DFT results

When Mg/Ta co-substituted wurtzite AlN with cation-site fractions of 16.7% Mg and 8.33% Ta ((0001) film, +3% biaxial strain, one Al₃₆Mg₈Ta₄N₄₈ SQS, single-domain) is calculated with r2SCAN+rVV10, the clamped-ion piezoelectric constant e33 is -0.27 C/m², the internal-strain part of the piezoelectric constant e33 is 3.00 C/m² and the clamped-ion elastic constant C33 is 375 GPa.
We ran r2SCAN+rVV10 on cation–anion codoped Pca2₁ HfO₂ (V on 3.12% of cation sites, N on 1.56% of anion sites) (zero external stress, one Hf₃₁VO₆₃N SQS supercell, one domain, index 1 for the long axis and 3 for the polar axis, pointing along P relative to fluorite) and found that its clamped-ion piezoelectric constant e33 is 0.64 C/m², its internal-strain part of the piezoelectric constant e33 is -2.29 C/m² and its clamped-ion elastic constant C33 is 455 GPa.
When Zn/Si co-substituted wurtzite GaN with cation-site fractions of 8.33% Zn and 8.33% Si ((0001) film, +2% biaxial strain, one Ga₄₀Zn₄Si₄N₄₈ SQS, single-domain) is calculated with r2SCAN+rVV10, the clamped-ion piezoelectric constant e33 is -0.78 C/m², the internal-strain part of the piezoelectric constant e33 is 1.78 C/m² and the clamped-ion elastic constant C33 is 440 GPa.
When Mg/Zr co-substituted wurtzite AlN with cation-site fractions of 8.33% Mg and 8.33% Zr ((0001) film, -3% biaxial strain, one Al₄₀Mg₄Zr₄N₄₈ SQS, single-domain) is calculated with r2SCAN+rVV10, the clamped-ion piezoelectric constant e33 is -0.62 C/m², the internal-strain part of the piezoelectric constant e33 is 1.91 C/m² and the clamped-ion elastic constant C33 is 486 GPa.
When Gd-doped wurtzite AlN with Gd on 33.3% of cation sites ((0001) film, +1% biaxial strain, one Al₃₂Gd₁₆N₄₈ SQS, single-domain) is calculated with r2SCAN+rVV10, the clamped-ion piezoelectric constant e33 is -0.54 C/m², the internal-strain part of the piezoelectric constant e33 is 2.53 C/m² and the clamped-ion elastic constant C33 is 349 GPa.
When wurtzite Al0.75Sc0.25N with La on 8.33% of the cation sites ((0001) film at -1% biaxial strain, one quasi-random Al32Sc12La4N48 cell, single domain) is calculated with r2SCAN+rVV10, the clamped-ion piezoelectric constant e33 is -0.62 C/m², the internal-strain part of the piezoelectric constant e33 is 2.70 C/m² and the clamped-ion elastic constant C33 is 374 GPa.
When cation–anion codoped Pca2₁ HfO₂ (Nb on 12.5% of cation sites, N on 6.25% of anion sites) (zero external stress, one Hf₂₈Nb₄O₆₀N₄ SQS supercell, one domain, index 1 for the long axis and 3 for the polar axis, pointing along P relative to fluorite) is calculated with r2SCAN+rVV10, the clamped-ion piezoelectric constant e33 is 0.63 C/m², the internal-strain part of the piezoelectric constant e33 is -1.85 C/m² and the clamped-ion elastic constant C33 is 462 GPa.
We ran r2SCAN+rVV10 on Pca2₁ Hf₀.₅Zr₀.₅O₂ with 6.25% Y on cation sites, compensated by vacancies on 1.56% of O sites ((111) film, -2% biaxial strain, Hf₁₅Zr₁₅Y₂O₆₃ SQS cell, single domain, axis 1 = long axis, axis 3 ∥ P (fluorite reference)) and found that its clamped-ion piezoelectric constant e33 is 0.61 C/m², its internal-strain part of the piezoelectric constant e33 is -2.42 C/m² and its clamped-ion elastic constant C33 is 454 GPa.
We ran r2SCAN+rVV10 on the polar Pca2₁ phase of ZrO₂ with 3.12 cat.% In and 3.12 cat.% Ta (zero external stress, one Zr₃₀InTaO₆₄ SQS supercell, one domain, index 1 for the long axis and 3 for the polar axis, pointing along P relative to fluorite) and found that its clamped-ion piezoelectric constant e33 is 0.66 C/m², its internal-strain part of the piezoelectric constant e33 is -2.33 C/m² and its clamped-ion elastic constant C33 is 423 GPa.
We ran r2SCAN+rVV10 on wurtzite AlN with Be on 12.5% of the cation sites and Sn on 12.5% of the cation sites (stress-free, one quasi-random Al36Be6Sn6N48 cell, single domain) and found that its clamped-ion piezoelectric constant e33 is -0.46 C/m², its internal-strain part of the piezoelectric constant e33 is 2.01 C/m² and its clamped-ion elastic constant C33 is 460 GPa.
We ran r2SCAN+rVV10 on polar orthorhombic (Pca21) Hf0.5Zr0.5O2 with Tm on 18.8% of the cation sites and compensating vacancies on 4.69% of the O sites (stress-free, one quasi-random Hf13Zr13Tm6O61 cell, single domain, axis 1 the long one and 3 along the polarization as counted from fluorite) (remark: the polar phase is strongly distorted) and found that its clamped-ion piezoelectric constant e33 is 0.41 C/m², its internal-strain part of the piezoelectric constant e33 is -0.90 C/m² and its clamped-ion elastic constant C33 is 425 GPa.
When wurtzite Al0.67Sc0.33N with P on 4.17% of the anion sites (stress-free, one quasi-random Al32Sc16P2N46 cell, single domain) is calculated with r2SCAN+rVV10, the clamped-ion piezoelectric constant e33 is -0.53 C/m², the internal-strain part of the piezoelectric constant e33 is 2.66 C/m² and the clamped-ion elastic constant C33 is 366 GPa.